DFT results

- Sn5SSe9 in #156: HSE06+D3(BJ) calculated smallest direct gap 1.604 eV